Relaxed structures from a DFT study of a free-standing (210) film of 8 cation layers cut from antipolar orthorhombic (Pbca) ZrO2; indexed on a 10.1 × 5.3 × 5.1 Å cell, with 3 H2O taken up on each face per 74 Å² cell

They can include metastable forms, forms that only their symmetry keeps from distorting, and reference structures, such as a clean host or a free molecule. Many lattices were held, and may come from another functional. Learned potentials proposed many of the starting structures, and made any amorphous part.

A film (12 H, 70 O and 32 Zr atoms), relaxed in r2SCAN+rVV10:
114
Lattice="5.0853 0 0 0 14.5656 0 0 0 32.1" pbc="T T F"
H 1.922 5.606 7.013
H 1.037 12.734 6.991
H 1.493 0.491 7.613
O 1.101 13.213 7.818
O 1.679 1.4 7.914
O 1.789 5.969 7.888
H 4.069 0.675 8.665
H 4.396 3.685 8.686
H 3.145 7.575 8.731
O 5.067 3.786 9.372
O 4.38 1.039 9.502
O 3.094 8.203 9.463
O 0.017 10.796 9.622
O 2.493 10.97 9.552
O 2.48 3.59 9.728
Zr 1.217 12.594 9.729
Zr 1.329 1.868 9.784
Zr 1.41 5.428 9.767
Zr 1.303 9.302 10.033
O 0.549 7.295 10.21
O 1.944 14.477 10.321
O 3.182 5.765 10.749
O 4.467 13.018 10.697
Zr 3.795 11.086 11.236
Zr 3.825 3.723 11.309
Zr 3.774 0.245 11.439
Zr 3.869 7.543 11.448
O 0.015 1.985 11.624
O 0.589 4.814 11.646
O 2.565 2.014 11.677
O 2.558 9.268 11.689
O 0.006 9.354 11.7
O 1.94 12.091 11.722
O 3.157 4.368 13.131
O 2.531 7.159 13.111
O 0.006 14.441 13.1
O 5.074 7.062 13.171
O 4.439 11.662 13.156
O 2.555 14.349 13.205
Zr 1.286 1.6 13.342
Zr 1.253 8.895 13.429
Zr 1.275 5.362 13.5
Zr 1.25 12.672 13.52
O 0.622 3.42 14.026
O 1.89 10.703 14.09
O 3.187 1.921 14.403
O 4.43 9.187 14.41
Zr 3.791 7.228 14.937
Zr 3.827 14.54 14.954
Zr 3.823 3.731 15.082
Zr 3.804 11.034 15.068
O 0.009 5.562 15.247
O 0.654 0.965 15.293
O 2.548 5.466 15.335
O 1.879 8.235 15.317
O 2.527 12.845 15.277
O 5.065 12.767 15.356
O 2.523 3.337 16.741
O 3.198 0.573 16.803
O 5.07 3.259 16.82
O 4.422 7.868 16.78
O 0.005 10.637 16.762
O 2.552 10.541 16.85
Zr 1.261 5.069 17.029
Zr 1.281 12.372 17.016
Zr 1.284 1.564 17.142
Zr 1.249 8.876 17.161
O 1.888 6.917 17.688
O 0.645 14.182 17.694
O 4.433 5.401 18.007
O 3.165 12.684 18.071
Zr 3.793 3.432 18.578
Zr 3.819 10.741 18.597
Zr 3.797 7.208 18.668
Zr 3.829 14.504 18.754
O 0.013 1.755 18.892
O 1.896 4.441 18.942
O 2.532 9.042 18.927
O 2.55 1.663 18.996
O 5.074 8.944 18.986
O 0.615 11.736 18.966
O 4.484 4.013 20.375
O 2.55 6.749 20.398
O 0.017 6.836 20.408
O 0.024 14.09 20.42
O 3.133 11.29 20.451
O 2.559 14.119 20.472
Zr 1.328 8.561 20.649
Zr 1.233 1.294 20.658
Zr 1.284 12.381 20.787
Zr 1.253 5.018 20.862
O 0.642 10.338 21.349
O 1.926 3.086 21.4
O 4.489 1.627 21.776
O 3.094 8.808 21.888
Zr 3.847 6.802 22.064
Zr 3.955 10.676 22.33
Zr 3.874 14.235 22.311
Zr 3.761 3.51 22.37
O 5.025 12.514 22.368
O 5.037 5.133 22.546
O 2.561 5.308 22.475
O 1.841 0.5 22.595
O 0.553 7.9 22.634
O 2.527 12.32 22.724
H 1.524 0.859 23.432
H 0.61 8.525 23.368
H 1.855 12.421 23.41
O 4.234 0.137 24.181
O 4.329 10.142 24.211
O 3.643 2.892 24.281
H 4.045 1.043 24.484
H 3.581 3.369 25.109
H 4.454 10.509 25.086

A film (12 H, 70 O and 32 Zr atoms), relaxed in r2SCAN+rVV10:
114
Lattice="5.0853 0 0 0 14.5656 0 0 0 31.9" pbc="T T F"
H 1.998 2.015 7.041
H 2.255 5.763 6.995
H 1.302 14.194 7.391
O 1.691 1.395 7.705
O 1.054 13.293 7.681
O 1.862 6.164 7.772
H 3.984 0.72 8.466
H 3.207 10.898 8.539
H 2.93 7.515 8.594
O 2.507 10.986 9.199
O 4.362 0.995 9.309
O 0.033 3.738 9.311
O 3.038 8.226 9.261
O 2.505 3.599 9.448
Zr 1.314 5.299 9.533
O 0.002 10.786 9.469
Zr 1.11 12.705 9.529
Zr 1.252 1.974 9.604
Zr 1.216 9.196 9.863
O 0.486 7.296 9.989
O 1.874 14.508 10.161
O 4.377 13.012 10.493
O 3.101 5.762 10.577
Zr 3.837 3.752 11.023
Zr 3.787 11.082 11.132
Zr 3.733 0.283 11.232
Zr 3.823 7.497 11.249
O 2.521 2.06 11.444
O 5.06 1.989 11.459
O 0.536 4.912 11.5
O 2.517 9.274 11.468
O 5.049 9.331 11.532
O 1.905 12.025 11.467
O 3.155 4.374 12.943
O 2.516 7.183 12.933
O 5.078 14.428 12.886
O 5.055 7.088 12.999
O 4.441 11.667 12.953
O 2.539 14.343 12.986
Zr 1.266 1.609 13.137
Zr 1.234 8.898 13.248
Zr 1.283 5.373 13.304
Zr 1.256 12.677 13.311
O 0.629 3.422 13.842
O 1.9 10.718 13.872
O 3.184 1.911 14.185
O 4.428 9.215 14.235
Zr 3.789 7.232 14.747
Zr 3.824 14.551 14.746
Zr 3.815 3.743 14.852
Zr 3.795 11.039 14.907
O 0.648 0.962 15.087
O 0.012 5.569 15.055
O 1.874 8.257 15.131
O 5.074 12.76 15.137
O 2.528 12.853 15.071
O 2.556 5.489 15.16
O 2.52 3.339 16.531
O 3.192 0.575 16.598
O 5.067 3.266 16.622
O 4.419 7.881 16.591
O 0.003 10.651 16.578
O 2.549 10.55 16.654
Zr 1.258 5.073 16.823
Zr 1.278 12.386 16.822
Zr 1.278 1.578 16.938
Zr 1.242 8.879 16.975
O 1.88 6.926 17.499
O 0.637 14.189 17.489
O 4.43 5.41 17.814
O 3.164 12.689 17.867
Zr 3.789 3.441 18.371
Zr 3.816 10.749 18.412
Zr 3.79 7.212 18.474
Zr 3.822 14.515 18.551
O 0.006 1.759 18.689
O 1.896 4.447 18.74
O 2.525 9.054 18.735
O 2.541 1.671 18.79
O 5.066 8.953 18.798
O 0.616 11.745 18.772
O 4.482 4.015 20.174
O 0.011 6.842 20.214
O 2.544 6.759 20.203
O 0.017 14.095 20.219
O 3.131 11.303 20.259
O 2.552 14.127 20.268
Zr 1.225 1.301 20.455
Zr 1.322 8.567 20.456
Zr 1.277 12.39 20.595
Zr 1.247 5.022 20.659
O 1.92 3.09 21.2
O 0.635 10.347 21.153
O 4.482 1.632 21.573
O 3.087 8.816 21.697
Zr 3.841 6.807 21.867
Zr 3.951 10.682 22.139
Zr 3.867 14.243 22.109
Zr 3.757 3.516 22.168
O 5.019 12.522 22.174
O 5.032 5.139 22.347
O 2.555 5.31 22.272
O 1.832 0.502 22.392
O 0.545 7.909 22.439
O 2.521 12.325 22.531
H 1.51 0.855 23.229
H 0.601 8.533 23.174
H 1.85 12.428 23.217
O 4.229 0.146 23.978
O 4.334 10.152 24.02
O 3.639 2.896 24.078
H 4.039 1.053 24.279
H 3.559 3.372 24.905
H 4.46 10.517 24.895

A film (12 H, 70 O and 32 Zr atoms), relaxed in r2SCAN+rVV10:
114
Lattice="5.0853 0 0 0 14.5656 0 0 0 32" pbc="T T F"
H 1.735 5.705 6.994
H 0.234 12.91 7.096
H 0.882 7.65 7.664
O 1.513 6.173 7.803
O 0.612 8.619 7.771
O 0.633 13.366 7.839
H 4.729 8.634 7.871
H 4.613 0.202 8.678
H 2.995 7.44 8.684
O 3.141 8.193 9.277
O 4.532 0.903 9.353
O 0.029 3.688 9.443
O 2.473 10.988 9.423
O 2.496 3.516 9.526
O 5.081 10.838 9.535
Zr 1.196 12.592 9.625
Zr 1.287 5.286 9.69
Zr 1.274 9.279 9.819
Zr 1.235 1.963 9.92
O 1.996 14.547 10.082
O 0.576 7.218 10.2
O 3.14 5.729 10.601
O 4.487 13.021 10.656
Zr 3.816 3.764 11.136
Zr 3.773 11.055 11.137
Zr 3.751 0.215 11.323
Zr 3.868 7.511 11.313
O 2.557 9.245 11.531
O 5.084 9.333 11.544
O 2.529 2.046 11.582
O 5.064 1.974 11.572
O 0.569 4.827 11.619
O 1.963 12.156 11.6
O 3.166 4.372 13.04
O 2.536 7.155 12.997
O 4.451 11.647 13.042
O 5.079 14.446 13.013
O 5.071 7.074 13.075
O 2.542 14.36 13.089
Zr 1.279 1.603 13.322
Zr 1.254 8.891 13.267
Zr 1.291 5.387 13.428
Zr 1.235 12.668 13.406
O 1.902 10.702 13.94
O 0.638 3.423 13.966
O 3.185 1.914 14.312
O 4.44 9.2 14.292
Zr 3.795 7.25 14.822
Zr 3.816 14.527 14.857
Zr 3.82 3.749 14.97
Zr 3.796 11.026 14.958
O 0.652 0.953 15.214
O 0.012 5.575 15.156
O 1.88 8.252 15.19
O 2.512 12.844 15.16
O 2.557 5.484 15.252
O 5.053 12.762 15.25
O 2.523 3.34 16.637
O 3.192 0.568 16.705
O 5.07 3.259 16.727
O 4.418 7.881 16.673
O 2.546 10.547 16.736
O 0.001 10.639 16.656
Zr 1.261 5.072 16.927
Zr 1.274 12.374 16.913
Zr 1.248 8.874 17.041
Zr 1.285 1.574 17.065
O 1.883 6.923 17.582
O 0.641 14.184 17.597
O 4.431 5.406 17.908
O 3.16 12.684 17.965
Zr 3.793 3.439 18.477
Zr 3.816 10.741 18.488
Zr 3.796 7.216 18.562
Zr 3.828 14.502 18.655
O 0.011 1.757 18.8
O 1.896 4.443 18.84
O 2.529 9.048 18.815
O 2.549 1.666 18.898
O 5.073 8.949 18.881
O 0.612 11.739 18.861
O 4.485 4.016 20.275
O 0.017 6.839 20.303
O 2.55 6.754 20.291
O 3.134 11.292 20.346
O 0.023 14.091 20.322
O 2.558 14.121 20.373
Zr 1.327 8.564 20.54
Zr 1.232 1.295 20.565
Zr 1.284 12.381 20.683
Zr 1.253 5.023 20.758
O 0.642 10.341 21.246
O 1.926 3.089 21.3
O 4.488 1.628 21.677
O 3.095 8.811 21.779
Zr 3.847 6.807 21.959
Zr 3.955 10.678 22.226
Zr 3.874 14.235 22.213
Zr 3.762 3.515 22.267
O 5.027 12.514 22.268
O 5.038 5.139 22.443
O 2.561 5.312 22.37
O 1.841 0.5 22.499
O 0.555 7.903 22.526
O 2.528 12.321 22.622
H 1.522 0.853 23.337
H 0.609 8.531 23.259
H 1.852 12.42 23.304
O 4.24 0.142 24.08
O 4.329 10.132 24.104
O 3.654 2.898 24.179
H 4.052 1.051 24.38
H 3.595 3.378 25.006
H 4.447 10.476 24.989

A film (12 H, 70 O and 32 Zr atoms), relaxed in r2SCAN+rVV10:
114
Lattice="5.0853 0 0 0 14.5656 0 0 0 32.2" pbc="T T F"
H 1.674 5.911 7.009
H 2.152 1.986 7.339
H 1.255 14.235 7.662
O 1.544 1.522 7.917
O 1.77 5.932 7.958
O 1.015 13.347 7.979
H 4.279 0.461 8.779
H 4.421 3.683 8.765
H 3.175 7.577 8.807
O 5.072 3.786 9.468
O 3.1 8.197 9.543
O 4.41 1.01 9.563
O 2.495 10.952 9.623
O 0.012 10.787 9.697
O 2.492 3.568 9.804
Zr 1.418 5.42 9.84
Zr 1.206 12.576 9.761
Zr 1.343 1.846 9.902
Zr 1.303 9.298 10.104
O 0.551 7.288 10.285
O 1.967 14.495 10.393
O 3.188 5.759 10.818
O 4.472 13.019 10.774
Zr 3.79 11.089 11.306
Zr 3.832 3.732 11.391
Zr 3.782 0.232 11.515
Zr 3.876 7.543 11.522
O 0.023 1.992 11.69
O 0.602 4.822 11.718
O 2.574 2.017 11.757
O 2.559 9.267 11.762
O 0.008 9.351 11.775
O 1.958 12.121 11.788
O 3.164 4.374 13.212
O 5.078 7.062 13.248
O 2.536 7.16 13.186
O 4.449 11.662 13.231
O 0.014 14.447 13.178
O 2.562 14.355 13.286
Zr 1.294 1.603 13.427
Zr 1.258 8.897 13.501
Zr 1.282 5.368 13.581
Zr 1.257 12.671 13.584
O 0.625 3.424 14.099
O 1.9 10.705 14.157
O 3.19 1.927 14.483
O 4.437 9.189 14.487
Zr 3.796 7.234 15.013
Zr 3.832 14.541 15.031
Zr 3.811 11.039 15.144
Zr 3.829 3.736 15.164
O 0.014 5.565 15.327
O 0.659 0.971 15.372
O 2.552 5.469 15.415
O 1.885 8.239 15.393
O 2.533 12.846 15.351
O 5.071 12.771 15.433
O 2.529 3.34 16.822
O 0.012 10.64 16.838
O 3.202 0.574 16.881
O 5.076 3.261 16.9
O 4.428 7.87 16.859
O 2.559 10.544 16.927
Zr 1.267 5.072 17.109
Zr 1.288 12.375 17.091
Zr 1.29 1.565 17.223
Zr 1.256 8.878 17.238
O 1.894 6.919 17.767
O 0.651 14.185 17.773
O 4.438 5.402 18.087
O 3.172 12.686 18.149
Zr 3.799 3.434 18.66
Zr 3.804 7.211 18.747
Zr 3.825 10.744 18.675
Zr 3.835 14.505 18.834
O 0.019 1.757 18.972
O 1.902 4.443 19.022
O 2.539 9.044 19.004
O 0.622 11.739 19.043
O 2.555 1.665 19.076
O 5.081 8.947 19.064
O 4.49 4.015 20.457
O 0.023 6.837 20.486
O 2.556 6.752 20.476
O 3.14 11.292 20.53
O 0.03 14.092 20.5
O 2.565 14.121 20.552
Zr 1.239 1.296 20.738
Zr 1.334 8.563 20.725
Zr 1.259 5.019 20.943
Zr 1.291 12.382 20.865
O 0.647 10.34 21.425
O 1.932 3.087 21.482
O 4.495 1.629 21.856
O 3.099 8.81 21.967
Zr 3.853 6.804 22.142
Zr 3.962 10.677 22.408
O 5.033 12.515 22.447
Zr 3.881 14.236 22.39
Zr 3.768 3.512 22.452
O 5.044 5.136 22.628
O 2.568 5.309 22.553
O 1.847 0.499 22.675
O 0.559 7.903 22.71
O 2.534 12.32 22.804
H 0.612 8.53 23.444
H 1.526 0.853 23.512
H 1.86 12.42 23.488
O 4.246 0.138 24.26
O 4.345 10.138 24.287
O 3.649 2.894 24.362
H 4.054 1.044 24.564
H 3.584 3.369 25.191
H 4.467 10.499 25.164
